Simulation summary

HSE06 + SOC predicts that Ag₂CuAsSe₄ (I4̄, no. 82) has a hole effective mass along the heaviest direction of 0.50 mₑ, a DOS effective mass m*_DOS (holes) of 0.42 mₑ and an effective density of states in the valence band at 300 K of 6.7e+18 per cm³.